Ti2ReNi2Ga in P-3m1 / r2SCAN meta-GGA / shear modulus: 74 GPa / Young's modulus: 197 GPa
rhombohedral In3Hf5N3 in R3m / r2SCAN meta-GGA / bulk modulus: 148 GPa
Lu4ZrN4 in C2/m, (31-2) surface / r2SCAN meta-GGA / work function: 2.43 eV
tetragonal SnCaTe2 in I4_1/amd / r2SCAN+rVV10 / formation energy: -1.08 eV per atom
orthorhombic CrV3Ti2B2C4 in Amm2 / r2SCAN meta-GGA / bulk modulus: 259 GPa
tetragonal Pt12Ce in I4/mmm / GGA-PBEsol / volume: 16.5 Å³ per atom
orthorhombic Lu2SeS2 in Immm / r2SCAN+rVV10 / volume: 25.2 Å³ per atom
Li2AgAs in F-43m / r2SCAN+rVV10 / net magnetic moment: 0.00 μB per atom
LiNbO3-type ZnSnO3 in R3c / the study of doping limits (r2SCAN, against HSE06's band edges) / p-type doping limit above the valence-band top: 1.83 eV / n-type doping limit below the conduction-band bottom: -0.82 eV
rhombohedral PbIn6HfB8O24 in R-3 / r2SCAN meta-GGA / shear modulus: 66 GPa / Young's modulus: 175 GPa
Sr4ThC9 in Im-3m / HSE06 hybrid DFT / strongest Raman line above 50 cm⁻¹ in HSE06: 396 cm⁻¹ / scattering efficiency of the strongest Raman line above 50 cm⁻¹ in HSE06: 1856.0 10⁻⁹ per cm and steradian / scattering efficiency of all the Raman lines above 50 cm⁻¹, longitudinal ones aside, in HSE06: 2002.1 10⁻⁹ per cm and steradian / share of the strongest Raman line in the spectrum's area, in HSE06: 93 % / highest vibration at Γ, without the longitudinal shift, in HSE06: 1570 cm⁻¹
rhombohedral manganese(II) molybdate in R-3 / r2SCAN+U+rVV10 / formation energy: -1.95 eV per atom [expt.: MnMoO4 (C2/m): formation enthalpy = -284.8 kcal/mol (298 K, solution calorimetry)]